{"compound": "TiMoN2", "space_group": "P3m1", "method": "DFT-r2SCAN", "volume [Å³ per atom]": 11.9}
{"compound": "ordered Ta0.5Nb0.5P", "space_group": "Pc", "system": "ordered Pc structure with 75% unlike-atom pairs", "method": "WC", "computed band gap [eV]": 0.00}
{"compound": "defect chalcopyrite CdGa2Se4", "space_group": "I-4", "method": "DFT-PBE", "static dielectric constant": 11.1, "measured": "static permittivity 9.7 (in the basal plane)"}
{"compound": "SiGe2N4", "space_group": "P2_1/m", "system": "+3% equibiaxial strain in (010)", "method": "HSE06@PBE", "computed smallest direct gap [eV]": 3.639}
{"compound": "rutile GeO2", "space_group": "P4_2/mnm", "method": "PW91", "lowest optical phonon at the zone centre (negative if imaginary) [cm⁻¹]": 91.64}
{"compound": "Zr5Bi3Sb", "space_group": "P6_3/mcm", "method": "MACE-MPA-0 (machine-learned potential)", "elastic constant C44 [GPa]": 43.91, "Poisson's ratio (Hill average)": 0.291, "longitudinal speed of sound in a polycrystal [km/s]": 4.142, "transverse speed of sound in a polycrystal [km/s]": 2.249, "elastic Debye temperature [K]": 261.3}
{"compound": "Fe2PdPt3Ni2", "space_group": "Pmmm", "method": "DFT-PBEsol", "density of states within about 0.2 eV of the Fermi level [states/eV per atom]": 0.818, "spin polarisation near the Fermi level [%]": -54.57, "largest spin moment on one atom [μB]": 3.192}
{"compound": "Mo3S4Se2", "system": "atomically thin sheet", "method": "DFT-r2SCAN", "remark": "doubtful", "ionization potential [eV]": 6.18}